Simulation summary

Al3P2As [Imm2], (010) surface, 11.7 Å film
functional: HSE06@PBE
theoretical E_gap: 1.7 eV

Ga4AlAs5 [Cm], neutral Ga vacancy (site 4 of 4), 30-atom cell, from the pure elements
functional: DFT-PBEsol
remark: doubtful: it includes the strain energy of another functional's geometry
formation energy: 3.7 eV

D019 SnTi3(0001) surface, 4.7 Å thick layer
functional: PW91
remark: doubtful: it includes the strain energy of another functional's geometry
surface energy: 1.5 J m⁻²

PbSn2O3 [P21/m]
functional: DFT (LDA)
V/N: 17 A^3/atom

PtPdF6(11-20) surface [No. 148], 5.3 Å thick layer
functional: DFT-r2SCAN
electronic density of states near the Fermi level (within about 0.2 eV): 1.116 states/eV per atom

Li2AgIn [F-43m], neutral Li-on-In antisite, 32-atom cell
functional: DFT-r2SCAN
electronic density of states near the Fermi level (within about 0.4 eV): 0.303 states/eV per atom

AlGaP2 [P3m1], (11-20) surface, 7.8 Å film
functional: DFT-PBE
EA: 3.8 eV

GdCoNi4 [Cmmm]
functional: DFT-PBEsol
electronic density of states near the Fermi level (within about 0.4 eV): 1.218 states/eV per atom
spin polarisation in the vicinity of the Fermi level: -41.20 %
maximum local spin moment: 6.832 μ_B
enthalpy of mixing ΔH_mix from the P6/mmm end members GdNi5 and GdCo5: 11.44 meV/atom